First-principles data

formula  case  theory  remark  Rh-Rh bond length (min) [Å]  largest bonded Rh–Rh distance [Å]  surface–adsorbate Rh–Cl bond length [Å]
adsorbate-free Rh(111)  surface Rh atom (bonded to 9 Rh, and to Cl of the adsorbate; 0.1 Å above the adsorbate-free surface's top heavy atom; one of 2 alike) beside intact adsorbed SiMe2Cl2, surface coverage 1.01 nm⁻²  r2SCAN+rVV10  at best metastable, as a reacted form is lower  2.68  2.71  2.60